Calculated properties

transition-state theory with Eckart tunneling on CCSD(T)//ωB97X-D3(BJ) predicts that the gas-phase addition MoOCl4 + HCOOH → Mo(HCOO)(OH)Cl4 (remark: not checked against measurements; may be far slower at low pressure; its basis overbinds saddles with such heavy atoms, so the barrier is probably too low) has a log10 of the rate constant in cm³ molecule⁻¹ s⁻¹ (100 °C, high-pressure limit) of -30.5, a log10 of the rate constant in cm³ molecule⁻¹ s⁻¹ (200 °C, high-pressure limit) of -27.1, a log10 of the rate constant in cm³ molecule⁻¹ s⁻¹ (300 °C, high-pressure limit) of -24.9 and a log10 of the rate constant in cm³ molecule⁻¹ s⁻¹ (400 °C, high-pressure limit) of -23.3. PW6B95-D3(BJ)//ωB97X-D3(BJ) gives the product complex of the gas-phase protolysis Co(EtCp)2 + N2H4 → Co(NH2NH)(EtCp) + EtCpH (doublet; EtCpH: 1-ethylcyclopentadiene) (remark: not checked against measurements) an enthalpy at 298 K relative to the separated reactants of 73.6 kJ/mol.